a-InGaZnO<sub>4</sub> at a low density of 4.75 g/cm³, O atom (neighbours Ga at 1.82 Å (which has 4 O), Zn at 1.95 Å (4 O), In at 2.02 Å (6 O), In at 2.61 Å (6 O); 3.82 Å from the defect) at an O vacancy (charge +2; the missing O was bonded to 1 In, 1 Ga and 1 Zn; nearest metals Zn at 2.3 Å, In at 3.3 Å, Ga at 3.3 Å and In at 3.6 Å), 1 eV smearing, energy calibration from the experimental ZnO peak position
functional: LAK with a full core hole on r2SCAN geometries
remark: not checked against measurements; a learned potential made the glass
oxygen K-edge photoabsorption cross section at peak 1 of 5: 0.70 Mb
peak absorption cross section at the oxygen K edge (2nd peak out of 5): 0.83 Mb
peak absorption cross section σ<sub>peak</sub> at the oxygen K edge (3rd peak out of 5): 0.89 Mb
O K-edge NEXAFS peak height (absolute cross section, 4th of 5 peaks): 0.36 Mb
O K-edge NEXAFS peak height (absolute cross section, 5th of 5 peaks): 0.46 Mb